- SrGaSn₂ (space group C2/c): r²SCAN average Bader volume per Sr atom 21.0 Å^3, average Bader volume per Ga atom 23.8 Å^3, average Bader volume per Sn atom 33.5 Å^3
- CoIr₃ (space group Pm-3m): r²SCAN optical dielectric constant (real part, 633 nm) -27, imaginary part of the dielectric function at 633 nm 37